DFT results

PET-MAD (a learned potential) gives oxygen on a monolayer of Al on Rh(111) at +0.7% strain an O adsorption energy at 1/4 ML coverage of -5.12 eV, a differential O adsorption energy from 1/4 to 1/2 ML of -5.62 eV, an E_ads(O) from 1/2 to 1 ML of -6.08 eV and an O–surface stretching frequency at 1/4 ML of 473 cm^-1.
r2SCAN (our DFT code) predicts that atomic oxygen on a Re monolayer on Pt/Re(0001) at a strain of +1% has an O adsorption energy at 1/4 ML coverage of -3.75 eV, a differential O adsorption energy from 1/4 to 1/2 ML of -3.72 eV, an E_ads(O) from 1/2 to 1 ML of -3.34 eV and an O–surface stretching frequency at 1/4 ML of 516 cm^-1.
BEEF-vdW (VASP, free layers: 2, k points: 12, layers: 4) gives O on Pt(111) an O adsorption energy at 1/4 ML coverage of -0.944 eV and a ΔWF at 1/4 ML coverage of 0.16 eV.
BEEF-vdW (VASP) predicts that an oxygen adlayer on a Be(0001) slab strained by +4.5% has an O adsorption energy at 1/4 ML coverage of -4.03 eV, a differential O adsorption energy from 1/4 to 1/2 ML of -4.28 eV, an E_ads(O) from 1/2 to 1 ML of -3.45 eV and a ΔWF at 1/4 ML coverage of 0.32 eV.
r2SCAN (VASP, four layers) gives oxygen on Ir(111) an O adsorption energy at 1/4 ML coverage of -1.69 eV, a differential O adsorption energy from 1/4 to 1/2 ML of -1.41 eV, an E_ads(O) from 1/2 to 1 ML of -0.406 eV and a ΔWF at 1/4 ML coverage of 0.21 eV.
r2SCAN (VASP) predicts that oxygen on a monolayer of Fe on Zn on Fe(110) at +7% strain has an O adsorption energy at 1/4 ML coverage of -3.99 eV, a differential O adsorption energy from 1/4 to 1/2 ML of -3.16 eV, an E_ads(O) from 1/2 to 1 ML of -1.62 eV and an O–surface stretching frequency at 1/4 ML of 434 cm^-1.
PET-MAD (a learned potential) gives oxygen on a monolayer of Ti on Ag(111) an O adsorption energy at 1/4 ML coverage of -7.02 eV, a differential O adsorption energy from 1/4 to 1/2 ML of -6.95 eV, an E_ads(O) from 1/2 to 1 ML of -6.14 eV and an O–surface stretching frequency at 1/4 ML of 454 cm^-1.
the mean of r2SCAN and BEEF-vdW gives an oxygen adlayer on an Ac(111) slab strained by -4.8% (remark: the structure didn't stay intact) an O adsorption energy at 1/4 ML coverage of -5.27 eV, a differential O adsorption energy from 1/4 to 1/2 ML of -5.33 eV, a ΔWF at 1/4 ML coverage of 0.16 eV, an O–surface stretching frequency at 1/4 ML of 291 cm^-1 and a swap energy of the two topmost layers of the oxygen-covered surface of 0.00 eV/atom.
r2SCAN (VASP, four layers) gives an oxygen adlayer on a Tc(0001) slab strained by +9% an O adsorption energy at 1/4 ML coverage of -4.33 eV, a differential O adsorption energy from 1/4 to 1/2 ML of -3.90 eV, an E_ads(O) from 1/2 to 1 ML of -3.13 eV and an O–surface stretching frequency at 1/4 ML of 425 cm^-1.
PET-MAD (a learned potential) predicts that oxygen on a monolayer of V on W(110) at -4.5% strain has an O adsorption energy at 1/4 ML coverage of -6.30 eV, a differential O adsorption energy from 1/4 to 1/2 ML of -5.81 eV, an E_ads(O) from 1/2 to 1 ML of -4.80 eV and an O–surface stretching frequency at 1/4 ML of 525 cm^-1.
the mean of r2SCAN and BEEF-vdW gives an oxygen adlayer on a Sc(0001) slab strained by -4% an O adsorption energy at 1/4 ML coverage of -6.26 eV, a ΔWF at 1/4 ML coverage of 0.02 eV, an O–surface stretching frequency at 1/4 ML of 343 cm^-1 and a swap energy of the two topmost layers of the oxygen-covered surface of 0.00 eV/atom.
PET-MAD (a learned potential) predicts that oxygen on a monolayer of Re on Pt on Au(111) has an O adsorption energy at 1/4 ML coverage of -5.44 eV, a differential O adsorption energy from 1/4 to 1/2 ML of -5.02 eV, an E_ads(O) from 1/2 to 1 ML of -3.08 eV and an O–surface stretching frequency at 1/4 ML of 400 cm^-1.
PET-MAD (a learned potential) gives oxygen on a monolayer of Ru on Ir(111) at +10% strain an O adsorption energy at 1/4 ML coverage of -4.74 eV, a differential O adsorption energy from 1/4 to 1/2 ML of -3.79 eV, an E_ads(O) from 1/2 to 1 ML of -2.96 eV and an O–surface stretching frequency at 1/4 ML of 402 cm^-1.
the mean of r2SCAN and BEEF-vdW gives atomic oxygen on the Os monolayer supported on Ag/Au(111) at a strain of +1.5% an O adsorption energy at 1/4 ML coverage of -4.37 eV, a differential O adsorption energy from 1/4 to 1/2 ML of -3.50 eV, an E_ads(O) from 1/2 to 1 ML of -1.96 eV, an O–surface stretching frequency at 1/4 ML of 321 cm^-1 and a swap energy of the two topmost layers of the oxygen-covered surface of 1.2 eV/atom.
BEEF-vdW (Quantum ESPRESSO) predicts that atomic oxygen on the Rh monolayer supported on Ir/Ag(111) at a strain of +2% has an O adsorption energy at 1/4 ML coverage of -3.59 eV, a differential O adsorption energy from 1/4 to 1/2 ML of -2.83 eV and an E_ads(O) from 1/2 to 1 ML of -1.59 eV.
BEEF-vdW (VASP) gives an oxygen adlayer on a Pd(111) slab strained by +1% an O adsorption energy at 1/4 ML coverage of -1.16 eV and a ΔWF at 1/4 ML coverage of 0.62 eV.
PET-MAD (a learned potential) gives an oxygen adlayer on a Ru(0001) slab strained by +8% an O adsorption energy at 1/4 ML coverage of -4.18 eV, a differential O adsorption energy from 1/4 to 1/2 ML of -3.60 eV, an E_ads(O) from 1/2 to 1 ML of -3.05 eV and an O–surface stretching frequency at 1/4 ML of 432 cm^-1.
r2SCAN (our DFT code) gives atomic oxygen on the V monolayer supported on Mo(110) an O adsorption energy at 1/4 ML coverage of -5.65 eV, a differential O adsorption energy from 1/4 to 1/2 ML of -5.05 eV, an E_ads(O) from 1/2 to 1 ML of -4.24 eV, a ΔWF at 1/4 ML coverage of -0.12 eV and an O–surface stretching frequency at 1/4 ML of 501 cm^-1.
PET-MAD (a learned potential) gives adsorbed oxygen on a single-layer Ti skin on Ru(0001) (slab strained by +3%) an O adsorption energy at 1/4 ML coverage of -6.70 eV, a differential O adsorption energy from 1/4 to 1/2 ML of -6.60 eV, an E_ads(O) from 1/2 to 1 ML of -6.01 eV and an O–surface stretching frequency at 1/4 ML of 513 cm^-1.
the mean of r2SCAN and BEEF-vdW gives atomic oxygen on a Pt monolayer on Ir/Pt(111) at a strain of -2.5% an O adsorption energy at 1/4 ML coverage of -0.793 eV, a differential O adsorption energy from 1/4 to 1/2 ML of -0.21 eV, an E_ads(O) from 1/2 to 1 ML of 0.796 eV, an O–surface stretching frequency at 1/4 ML of 473 cm^-1 and a swap energy of the two topmost layers of the oxygen-covered surface of -0.25 eV/atom.
r2SCAN (our DFT code, four layers) predicts that O on Mo(110) has an O adsorption energy at 1/4 ML coverage of -4.45 eV and a ΔWF at 1/4 ML coverage of -0.0072 eV.
PET-MAD (a learned potential) gives oxygen on a monolayer of Ni on Cu on Zn(0001) at -4% strain an O adsorption energy at 1/4 ML coverage of -3.68 eV, a differential O adsorption energy from 1/4 to 1/2 ML of -2.56 eV, an E_ads(O) from 1/2 to 1 ML of -0.801 eV and an O–surface stretching frequency at 1/4 ML of 551 cm^-1.
PET-MAD (a learned potential) gives oxygen on a monolayer of Re on Ir on Re(0001) at +8% strain an O adsorption energy at 1/4 ML coverage of -5.50 eV, a differential O adsorption energy from 1/4 to 1/2 ML of -5.10 eV, an E_ads(O) from 1/2 to 1 ML of -3.30 eV and an O–surface stretching frequency at 1/4 ML of 396 cm^-1.
PET-MAD (a learned potential) gives adsorbed oxygen on a single-layer Tc skin on Ru(0001) (slab strained by +4%) an O adsorption energy at 1/4 ML coverage of -4.72 eV, a differential O adsorption energy from 1/4 to 1/2 ML of -4.43 eV, an E_ads(O) from 1/2 to 1 ML of -4.09 eV and an O–surface stretching frequency at 1/4 ML of 511 cm^-1.